Q: What does MS0 give for LuBr3 in P63/m (remark: doubtful)?
A: The hole effective mass m_h* harmonically averaged over directions is 0.713 m_0.

Q: What does DFT-PBEsol give for Cu5NiRu2 in #12 (at 20 GPa)?
A: The volume is 11.1 A^3/atom.

Q: What does HSE06+BSE give for 2H-tungsten telluride in #194 (at 3 GPa)?
A: The median of the energy distribution of optical transitions is 3.305 eV.

Q: What does DFT-r2SCAN give for LaCaN in #129?
A: The formation energy is -0.83 eV per atom.

Task: estimate the DFT-PBEsol result for Mg2Cd5Se2Te5 in R3m.
Answer: formation energy -0.57 eV per atom

Q: What does DFT-HSE06 give for V2MgS4 in #58?
A: The formation energy is -1.20 eV per atom.

Task: estimate the DFT-r2SCAN result for CsSnBiBr6 in P-31c.
Answer: volume 44.3 A^3/atom

Q: What does DFT-HSE06 give for Mg3ZnV2O8 in R-3m (+2.4% uniaxial strain along [0001])?
A: The largest single-site spin moment (m_max) is 1.097 μB.

Q: What does TM give for Ge5Si7C4 in Pm (at 15 GPa)?
A: The calculated bandgap is 0.00 eV.

Q: What does rev-vdW-DF2 give for NbHf2Te6 in #163?
A: The volume is 28.3 A^3/atom.

Task: estimate the optB88-vdW+SOC result for Pb2Cr in #180.
Answer: net spin moment 1.43 μB/atom

Task: estimate the DFT-r2SCAN result for Mg2PN3 in #36.
Answer: incompressibility 166 GPa